DFT results

| Crystal | System | Method | Remark | Energy of the molecule beside the bond before it reacts (relative to the free gas and the empty glass) [eV] |
|---|---|---|---|---|
| SiO2 (amorphous, densified) | reaction Si-O + NH3 → Si-NH2 + H-O of one molecule with one Si-O bond, one bond selected for low E_product, r = 1.63 Å, θ(Si–O–Si) = 138°, nearest neighbors of attacked Si: 4 O, of leaving O: 2 Si | rev-vdW-DF2 on r2SCAN+rVV10 geometries | not checked against measurements; the glass is a bond-switching model; other bonds change too | 0.41 |